Task: estimate the rev-vdW-DF2 result for the reaction HfCp2Cl* → HfCp2* + Cl* on Si-terminated HfSi(210) (axes b < c < a) (remark: this method missed its lab check; the top lies below the separated reactants or products).
Answer: transition-state energy relative to the adsorbed reactant 0.68 eV

Q: What does LAK on r²SCAN geometries give for P42/mnm SnO2 with [I_O] = 1.7×10²¹ cm⁻³ (3.12% of O sites) (periodic array of neutral dopants, undoped r2SCAN lattice, site symmetry m, no SOC) (remark: the same calculation in HSE06 missed its lab check; the host is distorted throughout the cell; another form is close in energy, and other methods may prefer it; the Fermi level is uncertain)?
A: The Fermi level position with respect to the valence band edge (EF − Ev) is 3.912 eV and the increase in the optical gap ΔEg,opt is 1.960 eV.

Task: estimate the hybrid DFT (HSE06) result for Cd on Ga's site next to Mn on Ga's site in wurtzite GaN [P63mc] (charge -1, spin 2, about Cs symmetry, nucleus: N with 1 Mn at 1.87 Å, 2 Ga at 1.90 Å and 1 Cd at 2.22 Å, 1.87 Å from the atom with the most spin) (remark: the sign means little, as η is near 1).
Answer: e²Qq/h (¹⁴N) 1.29 MHz and asymmetry of the EFG tensor 0.95

Task: estimate the r²SCAN+rVV10 result for a perovskite (SrZrO3)_8 cell with In occupying 1 and Nb occupying 1 of the Zr positions (stress-free P-1 structure, most stable ordering found, pseudocubic frame with a ≤ b ≤ c) (remark: not checked against measurements).
Answer: a 4.082 Å, unit cell parameter b 4.090 Å, c 4.099 Å, formula unit volume Vfu 68.42 Å³, average M–X–M angle between connected octahedra 156.0 ° and max. cell-angle deviation from 90° 0.4 °

Task: estimate the DD-r²SCAN result for Sc on Al's site next to interstitial N in wurtzite AlN [P63mc] (in its lowest form at each charge) (remark: not checked against measurements).
Answer: (1+/0) CTL above the VBM 2.26 eV, pressure coefficient of the (+1/0) charge transition level with respect to the valence band edge -9 meV/GPa and shift per unit pressure of the (+1/0) trap depth measured from the conduction band edge, EC − ET 53 meV/GPa

Q: What does DFT (r2SCAN) give for an extra Br atom in amorphous Ta36Si14N50 (mean over cells) (remark: not checked against measurements; a most stable site has a host atom moved to another place, and a lower one may have been missed; one hop may have a higher saddle; an unconverged hop may be higher; leaves out a cell with no converged saddle; a learned potential made the glass)?
A: The zero-point vibrational energy correction to the activation energy of diffusion is 0.00 eV.

Q: What does harmonic transition-state theory on optB88-vdW//rev-vdW-DF2 give for N2H4(ad) → NH2NH(ad) + H(ad) on Cp/Rh(111) (Cp precoverage 1.9 × 10¹⁴ cm⁻²) (simulation cell of 1.57 nm² in the surface plane) (remark: the same calculation in rev-vdW-DF2 missed its lab check on clean surfaces' barriers)?
A: The log₁₀ of the forward rate constant kf (s⁻¹) at 200 °C is 4.8, the log₁₀ of the forward rate constant kf (s⁻¹) at 300 °C is 6.0, the log₁₀ of the forward rate constant kf (s⁻¹) at 400 °C is 6.9 and the log10 of the reverse rate constant in s⁻¹ at 300 °C, per site at unit coverages is 3.6.

Task: estimate the DD-PBE0 on HSE06 geometries result for a complex of Ca at the Zr position and an interstitial H atom in m-ZrO2 (charge 0, spin 1/2, about C1 symmetry, nucleus: Zr with 7 O at 2.05 to 2.32 Å, 2.14 Å from the atom with the most spin) (remark: this charge is never the stable one; the isotropic part lacks core polarization).
Answer: ⁹¹Zr anisotropic hyperfine coupling constant b (A∥ = a + 2b) 0.43 MHz

Task: estimate the DFT (r2SCAN) result for an unsupported (10-10) film with a thickness of 0.83 nm, made of IrAl3 [P63/mmc] (7 atomic layers, symmetric Al termination) (remark: not checked against measurements).
Answer: formation energy per atom relative to the bulk compound at 0 K (chemical potential of excess atoms taken from aluminum metal) 0.356 eV/atom and 0 K surface excess energy per nominal area with a metallic Al reservoir for off-stoichiometric atoms 1.55 J/m²

Task: estimate the PBEsol on HSE06 geometries result for a complex of Be at the Ga position and In at the Ga position in monoclinic Ga2O3 (charge +1, spin 1, on the Ga site with 4 O at a mean 1.84 Å and the Ga site with 6 O at a mean 2.00 Å, about C1 symmetry, nucleus: In with 6 O at 2.06 to 2.26 Å, part of the defect, 2.26 Å from the atom with the most spin) (remark: the isotropic part lacks core polarization).
Answer: Fermi contact hyperfine parameter a of ¹¹⁵In -47.4 MHz and b(¹¹⁵In) (A∥ = a + 2b) 0.51 MHz

Q: What does r²SCAN+rVV10 give for the band of the Si-B stretch of BH2 bonded to Si (one mode per cell) at the reacting site after the step BH3(g) → BH2* + H* (at the two atoms of one dimer (bare Si and bare Si)) on clean Si0.5Ge0.5(001) (2 × 1) (lateral cell size 2.5 nm²) (remark: the product may have lower forms)?
A: The ν̃_harm is 693 1/cm and the harmonic vibrational frequency upon H-to-D isotopic substitution is 637 1/cm.

Task: estimate the r²SCAN ΔSCF on r²SCAN+rVV10 geometries result for a Cl atom (bonded to Ta; Cl-Ta 2.29 Å; one of 2 alike) of intact adsorbed TaCl5 on amorphous InGaZnO4 surface at a coverage of 6.9 OH per nm² (adsorbed at an areal density of 0.86/nm²) (remark: not checked against measurements; one small patch, and a learned potential made the glass; the surface is metastable, as it has a lower form; at best metastable, as a reacted form is lower; a bond of the surface opens).
Answer: core-level Cl 2p3/2 binding-energy shift relative to Cl bonded to Ta in gaseous TaCl5, a mean over 5 such atoms -2.00 eV, Cl 2p3/2 CLS, initial-state component, relative to Cl bonded to Ta in TaCl5(g), 5-atom mean -1.12 eV and ΔBE_final(Cl 2p3/2) vs. Cl bonded to Ta in gas-phase TaCl5, averaged over 5 atoms of this kind -0.88 eV

Q: What does B3LYP-D4/C-PCM give for the wet-etch step in which aqueous HF2⁻ and NH4⁺ together break the Si-N bond of the SiCN model Si(CH3)(OH)2-NHSiH3 (3 additional explicit water molecules, 1 M preassociated etchant, associative pathway) (remark: this method missed its lab check; ωB97M-V's Si-N barriers are far below those from measured etch rates)?
A: The Gibbs free energy increase at 25 °C between the two points that define the ωB97M-V barrier is 68.8 kJ/mol.

Q: What does ωB97X-D3(BJ) give for an intermediate of the gas-phase protolysis Ru(CH3)Cp(CO)2 + CH3OH → Ru(CH3O)Cp(CO)2 + CH4 (singlet, in which the incoming O or N is bound to a CO's carbon)?
A: The r_Ru–C (bond cleaved in the reaction) is 2.57 Å, the bond order (Mayer) of the Ru–C bond broken on going from reactants to products is 0.25, the r_H–O (bond cleaved in the reaction) is 2.93 Å, the bond order (Mayer) of the H–O bond broken on going from reactants to products is 0.00, the Ru–O separation for the bond created by the reaction is 2.88 Å and the Ru-O Mayer bond order (bond formed by the reaction) is 0.00.

Q: What does r²SCAN+rVV10 give for the reaction Si-O + H2 → Si-H + H-O of one molecule with one Si-O bond in Hf2Si2O5N2 in non-crystalline form (a single typical 1.63 Å bond between the attacked Si (bound to 1 O, 3 N) and the leaving O (bound to 2 Si, bond angle 132°)) (remark: barely checked against measurements; a learned potential made the glass; probably about 0.2 eV too low, to judge by coupled cluster on molecules; the search is unsure in glasses with a metal; the highest of 2 saddles; the attacked bond doesn't fully break; a higher saddle may lie on the way; the search may have missed a lower form)?
A: The energy of the activated complex relative to the free gas and the bare glass is 2.32 eV and the reaction barrier measured from the molecule's most stable state beside the bond is 2.55 eV.

Q: What does DD-r²SCAN give for C at the O position in B1 MgO (overall spin moment 1 μB when the defect charge is +5, 0 μB when it is +4) (remark: it has rearranged away from the named sites; one charge is never the lowest (negative U); an unsure charge correction; such values missed their lab check)?
A: The relaxation energy in charge state +5, from the equilibrium geometry of charge state +4 is 1.83 eV, the dimensionless Huang–Rhys coupling constant S for the defect relaxing in charge state +5 from its charge +4 geometry is 23, the effective mode energy in charge state +5, one-dimensional +5/+4 configuration coordinate is 78 meV, the relaxation energy in charge state +4, from the equilibrium geometry of charge state +5 is 1.87 eV, the dimensionless Huang–Rhys coupling constant S for the defect relaxing in charge state +4 from its charge +5 geometry is 23 and the effective mode energy in charge state +4, one-dimensional +5/+4 configuration coordinate is 81 meV.